We ran HSE06 on KCuSe (11-20) (#194) (t_film = 6.2 Å) and found that its electron affinity χ is 2.3 eV.

When TiSnS4 (001) (#14) (t_film = 6.1 Å) is calculated with r²SCAN (remark: doubtful: the cells may differ in a second way, such as a distortion that only some of them made, so their differences needn't come from the stated change), the electron affinity χ is 4.4 eV.